Calculated properties

| formula | case | functional | remark | result |
|---|---|---|---|---|
| α-cristobalite SiO2(101) with 4.9 single silanols per nm² | band of the Si-O stretch of O bonded to Hf and Si (mixed with the Hf-O stretch of O bonded to Hf and Si; one mode per cell) at the reacting site after the step O-H* + HfCp2Cl2 → O-Hf(C5H5)2Cl* + HCl, 1.6 nm² cell | r²SCAN+rVV10 | not checked against measurements; the product may have lower forms | infrared band strength per cell for out-of-plane polarisation 560 km/mol |
| amorphous InGaZnO4 surface with 6.9 OH groups per nm² | band of the rock of CH3 bonded to C (mixed with the skeletal bend at Al bonded to C and three O; the 4th highest in wavenumber of 4 such; one mode per cell) at the reacting site before the step O-AlMe(OiPr)* + H2O → O-Al(OH)(OiPr)* + CH4 (earlier: AlMe2(OiPr) monomer binds at O-H and loses Me as CH4), cell area 1.2 nm² | r²SCAN+rVV10 | not checked against measurements; one small patch, and a learned potential made the glass | infrared band strength per cell for out-of-plane polarisation 2.5 km/mol |
| otherwise H-covered Si(001)-2×1 | band of the symmetric C-H stretch of CH3 bonded to Ge (one mode per cell) at the reacting site after the step SiH3CH3(g) → SiH3* + CH3* (at neighbouring atoms of two dimers in one row (bare Ge and bare Ge)), 2.4 nm² cell | PBEsol | not checked against measurements; the product may have lower forms | infrared band strength per cell for out-of-plane polarisation 1.9 km/mol |
| aminated monoclinic HfO2(001) with surface densities of 3.8 bridging NH2/nm² and 3.8 bridging OH/nm² | band of the antisymmetric N-H stretch of weakly hydrogen-bonded NH2 bonded to two Hf (one mode per cell) at the reacting site after the step N-H* + MoO2Cl2 → N-MoO2Cl* + HCl, cell area 1.1 nm² | PBEsol | not checked against measurements; the product may have lower forms; rough, from few k-points | IR intensity per cell summed over both in-plane directions 38 km/mol |